Task: estimate the hybrid DFT (HSE06) result for a C vacancy with added 3 H near the interface of nitrided SiO2 on the polar faces of 4H-SiC (3.8 Å into the 4H-SiC from interface 1, the Si face, (0001), of 4H-SiC against nitrided SiO2) (remark: one site in one model; a metastable level; this method missed its lab check).
Answer: ε(+3/+2) − E<sub>VBM</sub>, 4H-SiC 1.11 eV